Crystal & Space group & Case & Functional & Calculated band gap [eV] & lab value \\
\hline
rock-salt LaTe & Fm-3m & (110) surface, 9.0 Å film & LDA & 0.00 & bulk LaTe (NaCl type, Fm-3m): band gap = 0 eV (a metal, no gap) \\
AlTa & - & (110) slab, ~12 Å slab cut parallel to the {100} planes of the cubic parent structure & LDA & 0.00 & - \\
willemite-II silicon nitride & I$\bar{4}$3d, #220 & - & PBE0@PBE & 6.24 & Si3N4 (amorphous): band gap = 5.0 eV (stoichiometric) \\
orthorhombic GeAsSe & Pnna, #52 & isolated sheet, 3-layer slab & HSE06@PBE & 2.49 & - \\
wurtzite GaN & P63mc & (10-10) surface, 5.5 Å film & GGA-PBE & 1.99 & bulk GaN (wurtzite, P63mc): band gap = 3.4 eV (at Γ) \\
Ga2AlAs3 & Imm2 & (010) surface, 18.3 Å film & HSE06@PBE & 1.58 & - \\
LiSbTe2 & R-3m & (11-20) surface, 8.5 Å film & MS2 & 0.68 & - \\
(11$\bar{2}$0) trigonal SiGe surface & P$\bar{3}$m1, #164 & 9.9-Å-thick slab passivated with hydrogen & HSE & 1.77 & Si0.5Ge0.5 (alloy, amorphous): optical gap = 1.43 eV (film, hydrogenated a-Si,Ge:H, about 50 at.% Ge, magnetron sputtered, Tauc plot) \\
triclinic In$_3$AlSe$_4$ & P1, #1 & isolated sheet, 1 ML & r2SCAN+D3(BJ) & 2.05 & - \\
rhombohedral Al$_4$AuPd & R$\bar{3}$m, #166 & - & GGA-PBE & 0.00 & - \\
hexagonal CoHfB & P$\bar{6}$2m, #189 & - & PW91 & 0.00 & - \\
(100) tetragonal Li$_3$Cl$_2$I surface & I4/mmm, #139 & thickness t = 7.8 Å & HSE & 4.21 & - \\
CuAu-ordered AlGaAs2 & P-4m2 & - & GGA-PBE & 0.85 & - \\
tetragonal Pb$_2$Cs$_2$Br$_5$Cl & I4/mmm, #139 & - & r2SCAN+D3(BJ) & 2.07 & - \\
Al5As3Sb2 & R3m & - & PBEsol0 & 1.80 & - \\
(010) orthorhombic SnGeN$_2$ surface & Ima2, #46 & thickness t = 3.9 Å & HSE & 1.78 & - \\